DFT results

SbAsTa2O8 in Pnn2
functional: r²SCAN
remark: doubtful: it includes the strain energy of another functional's geometry
energy of mixing from AsTaO4 and SbTaO4 in the Pnna structure: -4.075 meV/atom